First-principles data

Crystal & Space group & Functional & Remark & Result \\
\hline
CoPb$_{2}$I$_{6}$ & C2/m, No. 12 & r²SCAN+rVV10 & - & harmonic mean of the directional hole effective masses 0.624 m0; largest single-site spin moment (m$_{max}$) 2.561 Bohr magnetons \\
NaH4WNS4 & I-4 & optPBE-vdW & - & harmonic mean of the directional hole effective masses 1.378 m0 \\
Ba2AlTaO6 & Fm-3m & AK13 & doubtful & harmonic mean of the directional hole effective masses 1.410 m0 \\
CdPb2HgSTe3 & Pm & r²SCAN-L & - & harmonic mean of the directional hole effective masses 0.453 m0 \\
Rb$_{2}$Mg$_{3}$GeP$_{4}$ & C222, No. 21 & r²SCAN & doubtful & harmonic mean of the directional hole effective masses 1.011 m0 \\
InGa$_{4}$P$_{4}$Sb & Cm, No. 8 & r²SCAN & doubtful & harmonic mean of the directional hole effective masses 0.189 m0 \\
Sn$_{2}$Cd$_{2}$SeTe$_{3}$ & Pm, No. 6 & GGA-PBEsol & - & harmonic mean of the directional hole effective masses 0.503 m0; modulus of rigidity (Hill average) 12.35 GPa; aggregate Young's modulus Y (VRH) 33.17 GPa; max. Γ phonon freq. (computed cell) 166.7 cm⁻¹; Poisson's ratio (Voigt–Reuss–Hill average) 0.343; isotropic aggregate V$_{P}$ 2.955 km/s \\
ordered SiTe$_{1.5}$S$_{0.5}$ & C2, No. 5 & GLLB-SC & - & harmonic mean of the directional hole effective masses 0.847 m0 \\
MgTiO$_{3}$ & Cmcm, No. 63 & TASK & - & harmonic mean of the directional hole effective masses 0.806 m0 \\
Ba$_{2}$SiGeSe$_{6}$ & C2, No. 5 & HISS & - & harmonic mean of the directional hole effective masses 0.938 m0; modulus of rigidity (Hill average) 9.58 GPa; aggregate Young's modulus Y (VRH) 25.63 GPa; max. Γ phonon freq. (computed cell) 483.9 cm⁻¹; Poisson's ratio (Voigt–Reuss–Hill average) 0.338; isotropic aggregate V$_{P}$ 2.862 km/s \\
Cs$_{2}$SnCl$_{4}$Br$_{2}$ & I4/mmm, No. 139 & MS-PBEl & doubtful & harmonic mean of the directional hole effective masses 2.271 m0 \\
BaCaPdO$_{4}$ & P2/m, No. 10 & GGA-PBEsol & doubtful & harmonic mean of the directional hole effective masses 1.501 m0 \\